Simulation summary

Crystal, Symmetry, Case, Functional, Remark, Surface energy [J/m2]
Lu2Pt, Pnma, "(010) surface, 6.9 Å film", HSEsol, doubtful: it includes the strain energy of another functional's geometry, 1.37
(010) CuBSSe surface, No. 9, t_film = 3.6 Å, r2SCAN+SOC, doubtful: it includes the strain energy of another functional's geometry, 0.23
(110) Ba2LuWO6 surface, No. 225, t_film = 11.7 Å, PET-OMat-S (machine-learned potential), -, 1.09
(11-20) CoAg surface, No. 156, t_film = 8.1 Å, HSE12, doubtful: it includes the strain energy of another functional's geometry, 1.18
(110) Sr3Zn3Ga surface, No. 2, t_film = 8.4 Å, PET-MAD-S 1.6 (machine-learned potential), -, 0.71
CoGeTe, Pbca, "(001) surface, 11.0 Å film", DFT-HSE06, -, 0.82
(100) Fe7Co surface, No. 139, t_film = 7.9 Å, MACE-MPA-0 (machine-learned potential), -, 2.47
(10-10) Co4ZnGa3 surface, No. 166, t_film = 4.6 Å, DFT-PBEsol, -, 1.85
(001) dilithium peroxide surface, No. 62, t_film = 12.3 Å, DFT-HSE06, -, 0.91
Sc4Ag2ZnGa, R-3m, "(11-20) surface, 9.5 Å film", r2SCAN+SOC, doubtful: it includes the strain energy of another functional's geometry, 1.32
Cs2ScAgF6, Fm-3m, "(110) surface, 9.5 Å film", PET-MAD-S 1.6 (machine-learned potential), -, 0.41
NbW2Ge2Si4, I4mm, "(110) surface, 6.9 Å film", DFT-HSE06, doubtful: it includes the strain energy of another functional's geometry, 2.32